Calculated properties

Within hybrid DFT (HSE06), the In_Sb defect in Zr6RhSb2 (P31m) (1/6 substitution) (remark: doubtful: it includes the strain energy of another functional's geometry) is found to have a substitution energy E_sub of 1.73 eV.
Within DFT-PBEsol, TiCoRh (P2/c) (remark: doubtful) is found to have a max. atomic spin moment m_s of 0.230 Bohr magnetons.
IrIn2O6 (P42/mnm) was studied in DFT (r2SCAN), where its E_f equals -1.28 eV atom⁻¹.
Within PET-OMat-S (machine-learned potential), the (100) surface of Nb3B4 (Immm) (4.7 Å film) is found to have a surface energy σ of 3.24 J/m2.
Within PBEsol+DMFT, the Ga_Co defect in Fe2CoSn3 (Cmmm) (1/6 substitution) is found to have a largest lasting magnetic moment of any d shell in the paramagnetic regime of 1.743 Bohr magnetons and a largest instantaneous d-shell moment m_inst of 2.272 Bohr magnetons.
A neutral P vacancy (site 3 of 4) in Al2PAs (P1) (32-atom cell, from the pure elements) was studied in DFT-PBEsol (remark: doubtful: it relaxed to a cell whose proportions differ from the given one's by over 8%), where its defect formation energy equals 3.85 eV.
Al substituting for Sn in Ag2MnSnS4 (I-42m) (1 in 4) was studied in hybrid DFT (HSE06), where its DOS near E_F (about ±0.4 eV) equals 0.182 states/eV per atom, its spin polarization near the Fermi level equals 74.31 %, its cell spin magnetic moment equals 19 Bohr magnetons and its max. atomic spin moment m_s equals 4.470 Bohr magnetons.
The (100) surface plane of tetragonal CsAgCl2 (film thickness 7.4 Å) was studied in hybrid DFT (HSE06), where its average nearest-neighbor distance equals 2.812 angstrom, its geometric slab thickness excluding atomic radii equals 5.346 angstrom and its shortest interatomic distance equals 2.495 angstrom.
Within DFT-PBEsol, the neutral Te_Ga defect in In3GaTe4 (Cmmm) (pure-element reservoirs, 32-atom supercell) is found to have a defect formation energy of 0.72 eV.
Within HISS, a two-dimensional structure of SrS2O6 is found to have a theoretical largest gap near E_F of 7.989 eV and a theoretical E_gap (HOMO-LUMO) of 7.989 eV.
Within DFT-PBEsol, LaZnSi (I-4m2) is found to have a DOS near E_F (about ±0.2 eV) of 0.584 states/eV per atom, a G_H of 59.04 GPa, an E_VRH of 143.1 GPa, a C11 of 144.2 GPa, a C12 of 53.33 GPa and a C13 of 42.51 GPa.
The (110) surface plane of Fe5PtPd3Ni (P4mm) (film thickness 5.6 Å) was studied in hybrid DFT (HSE06), where its work function equals 4.46 eV.